DFT results

DFT (r2SCAN) predicts that an Y–Mg defect pair (Y_Hf–Mg_Hf) in o-hafnium oxide (Pca21, #29) (remark: the host may rearrange around Mg_Hf(+1)) has a complex binding energy ((Mg_Hf-Y_Hf)^0 from Mg_Hf^+1 + Y_Hf^-1, energy released on pairing) of 0.86 eV.